First-principles data

- tetragonal Ti$_{2}$Nb [I4/mmm], (001) face, 8.7 Å film: r2SCAN+SOC density of states within about 0.2 eV of the Fermi level 1.732 states/eV per atom